Task: estimate the DFT-r2SCAN result for SrAu9Zn3 [C2/m, no. 12].
Answer: calculated band gap Eg 0.00 eV

Q: What does DFT-r2SCAN give for the (211) surface plane of Cu3Au-type Ni3In?
A: The E_surf is 1.72 J m-2.

Task: estimate the r2SCAN+U result for β-VTeO4 [P21/c] (remark: the magnetic order is undecided).
Answer: magnetic moment per atom 0.17 μB/atom

Q: What does HSE06+D3 give for Dy2GeI2 [R-3m, no. 166] (remark: 4f moments left out)?
A: The magnetic moment per atom is 0.00 μB/atom.

Task: estimate the DFT-HSE06 result for CuPt-ordered Ga0.5Al0.5As [R3m, no. 160].
Answer: HSE06 BTE lattice thermal conductivity κL in the best-conducting direction at 300 K 46.08 W m-1 K-1

Q: What does DFT-r2SCAN give for the (010) surface plane of Ta3Mo [Immm, no. 71]?
A: The workfunction is 4.77 eV.

Task: estimate the DFT-r2SCAN result for ScTi2N3 [P-3m1, no. 164].
Answer: magnetic moment per atom 0.00 μB/atom

Q: What does r2SCAN+rVV10 give for lead diselenide [P-3m1, no. 164]?
A: The density ρ is 7.77 g/cm³, the formation energy ΔEcp relative to the most competing phases is 286 meV atom⁻¹, the E_coh is 2.98 eV atom⁻¹ and the N(EF) is 0.61 per eV per atom.